First-principles data

PdAu4Sn in C2/m, +1.5% biaxial strain in the (010) plane by BEEF-vdW => near-Fermi-level density of states (DOS, window half-width ≈ 0.2 eV) 0.363 states/eV per atom
GaTi2P in R-3m, No. 166 by r2SCAN+SOC => near-Fermi-level density of states (DOS, window half-width ≈ 0.2 eV) 0.568 states/eV per atom, mean Fermi velocity ⟨vF⟩ 2.361 10⁵ m/s
GaInZn4Sr2Ge2 in Amm2, No. 38, on the lattice of Sr2Zn4AlGaGe2 by PBEsol+D3(BJ) => near-Fermi-level density of states (DOS, window half-width ≈ 0.2 eV) 0.247 states/eV per atom
AuPt2Ti3 in P4/mmm, No. 123 by WC => near-Fermi-level density of states (DOS, window half-width ≈ 0.2 eV) 1.226 states/eV per atom
ZrGe2 in Fddd by OFR2 => near-Fermi-level density of states (DOS, window half-width ≈ 0.2 eV) 0.324 states/eV per atom
Cu2Ta3 in I4/mmm, No. 139 by GGA-PBEsol => near-Fermi-level density of states (DOS, window half-width ≈ 0.2 eV) 0.568 states/eV per atom, Voigt–Reuss–Hill shear modulus 72.26 GPa, modulus of elasticity (Hill average) 193.2 GPa, C11 256.8 GPa, C12 183.0 GPa, C13 149.1 GPa
CuAg2W in P4/mmm, No. 123 by WC (remark: doubtful) => near-Fermi-level density of states (DOS, window half-width ≈ 0.2 eV) 0.583 states/eV per atom, mean Fermi velocity ⟨vF⟩ 4.446 10⁵ m/s
VSe in P63/mmc, No. 194, -1% uniaxial strain along [0001] by SCAN (remark: not the ground state) => near-Fermi-level density of states (DOS, window half-width ≈ 0.2 eV) 0.060 states/eV per atom, spin polarization around the Fermi energy 25.99 %, highest spin magnetic moment among all atomic sites 2.646 Bohr magnetons
Co2AgTa in P4/mmm, No. 123, on the lattice of TaAgAl2 by LDA => near-Fermi-level density of states (DOS, window half-width ≈ 0.2 eV) 1.097 states/eV per atom, mean Fermi velocity ⟨vF⟩ 3.483 10⁵ m/s
Ga2Ti3 in R-3m, No. 166 by PBEsol+SOC => near-Fermi-level density of states (DOS, window half-width ≈ 0.2 eV) 0.839 states/eV per atom, highest spin magnetic moment among all atomic sites 0.469 Bohr magnetons, maximum absolute m_orb over all atomic sites 0.011 Bohr magnetons
tistarite (Ti2O3) by GGA-PBEsol => near-Fermi-level density of states (DOS, window half-width ≈ 0.2 eV) 0.555 states/eV per atom
AlInMg6 in Amm2, No. 38 by OFR2 (remark: doubtful) => near-Fermi-level density of states (DOS, window half-width ≈ 0.2 eV) 0.476 states/eV per atom
CuLa3 in P4/mmm, No. 123 by GGA-PBEsol => near-Fermi-level density of states (DOS, window half-width ≈ 0.2 eV) 1.280 states/eV per atom, mean Fermi velocity ⟨vF⟩ 3.285 10⁵ m/s, Drude ħω_p (rms average over x, y and z) 4.585 eV, in-plane Drude plasma frequency 4.831 eV, intraband plasma frequency ωp (E ∥ c) 4.049 eV, orientation-averaged ρλ product 11.05 10⁻¹⁶ Ω m²
Al3Cu2La in P6/mmm, No. 191 by AM05 => near-Fermi-level density of states (DOS, window half-width ≈ 0.2 eV) 0.298 states/eV per atom, Voigt–Reuss–Hill shear modulus 65.19 GPa, modulus of elasticity (Hill average) 160.3 GPa, C11 163.7 GPa, C12 57.68 GPa, C13 61.76 GPa
Sn3InO in Pm-3m, -1% biaxial strain in the (001) plane by GGA-PBEsol => near-Fermi-level density of states (DOS, window half-width ≈ 0.2 eV) 0.399 states/eV per atom, ΔE vs. the undeformed cell 1.805 meV atom⁻¹, mean in-plane stress (negative in compression) -1.276 GPa
TiMoRh3Co3 in P-4m2 by BLYP => near-Fermi-level density of states (DOS, window half-width ≈ 0.2 eV) 0.893 states/eV per atom